DFT results

crystal & case & theory & density [g/cm³] & effective phonon frequency of the polar modes [cm⁻¹] \\
\hline
P21/c monoclinic phase of ZrO$_{2}$ with Ti dopants occupying 6.25% of cation sites & stress-free, Zr$_{30}$Ti$_{2}$O$_{64}$ SQS supercell, one configuration & r²SCAN+rVV10 & 5.766 & 342 \\